Compound; Space group; Case; Method; Remark; Result; measured
CsTl(NO3)2; #187; -; DFT-r2SCAN; -; theoretical bandgap energy 3.12 eV; -
eitelite Na2Mg(CO3)2; -; -; DFT-r2SCAN; -; "density ρ 2.77 g/cm^3; decomposition energy ΔEd (compound minus competing phases) -9 meV per atom; E_coh per atom 5.32 eV/atom"; density 2.733 g/cm³ (eitelite, calculated from X-ray cell)
RbKWO4; #12; -; r²SCAN+rVV10; -; "density ρ 4.72 g/cm^3; E_coh per atom 5.46 eV/atom"; -
LuBr2F; #71; -; DFT-r2SCAN; -; magnetic moment per atom 0.00 μB per atom; -
ordered K0.5Na0.5AuTe; #72; -; r²SCAN, of the electrons alone, at long wavelengths; -; linear birefringence 0.962; -
Na2InSn; #47; wavelength: 633, thickness: 10; DFT-PBEsol; -; "smallest principal plasma frequency ħω_p 5.42 eV; reflectance (633 nm) 71 %; localised surface plasmon Q factor (−ε1/ε2) for 633 nm light 3.91; L* colour parameter 90; a* value -10; CIE 1976 colour parameter b* 13"; -
lithium hexafluorotitanate; #162; -; DFT-r2SCAN; -; formation energy per atom -3.51 eV/atom; -
MgTe2O5; #60; -; r²SCAN with independent particles and HSE06's gap; -; "independent-particle electronic dielectric constant 4.21; V-number 20.0; polarization anisotropy of the absorption onset 0.24 eV; abs. coeff. (589 nm) 0.00 per μm"; -
CdGaSbSe; #160; temperature: 300, grain: 50; r²SCAN+rVV10; -; r²SCAN+vdW ratio κph(50 nm grains)/κph(bulk) at 300 K 39 %; -
AgZn2GaSe4; #82; -; DFT-r2SCAN; -; magnetic moment per atom 0.00 μB per atom; -
KBeBO3; #176; -; DFT-r2SCAN; -; optical dielectric constant 2.44; -
brucite magnesium hydroxide; -; -; HSE06+D3; -; theoretical bandgap energy 6.56 eV; -
layered perovskite K2SrTa2O7; -; -; DFT-r2SCAN; -; magnetic moment per atom 0.00 μB per atom; -
LiScMg2Si2; #115; -; DFT-HSE06; -; theoretical bandgap energy 0.91 eV; -
BiI2Br; Imm2; -; DFT-r2SCAN; or more; m*e along the heaviest axis 50 mₑ; -
2H-LiNbS2; #194; -; DFT-r2SCAN; -; static k value 14.7; -